DFT-LDA run on α-B finished: conduction-band effective mass = 1.82 m0; vs experimental value: B (β-rhombohedral, R-3m): electron mass 4.5 m_e